[r2SCAN molecular dynamics] bare Pt(111), one impact of a neutral 14.3 eV Xe atom, incident at 45° from the normal, on a line that passes 1.40 Å from Pt at the top and 1.12 Å from Pt at the top, slab at 0 K, at the moment of the greatest force on the projectile (remark: one trajectory, not a mean): force acting on the projectile = 16.8 eV/Å, d(projectile–nearest Pt) = 2.09 Å, instantaneous penetration depth of the projectile from the topmost host atom (negative above it) = -1.57 Å, instantaneous projectile kinetic energy = 7.64 eV